We ran r2SCAN on Mn_i in iridium monosilicide in Pnma and found that its Mn Bader charge is 0.50 e, its magnetic moment on the Mn atom is 2.57 Bohr magnetons, its relaxation volume is 14.7 Å³, its shortest Mn-Si interatomic distance is 2.26 Å and its shortest Mn-Ir interatomic distance is 2.50 Å.
When one excess Mn atom in nickel monosilicide in Pnma (in a Ni site, the original Ni pushed off it) is calculated with r2SCAN, the Mn Bader charge is 0.14 e, the magnetic moment on the Mn atom is 1.57 Bohr magnetons, the relaxation volume is 14.4 Å³, the shortest Mn-Si interatomic distance is 2.31 Å and the shortest Mn-Ni interatomic distance is 2.48 Å.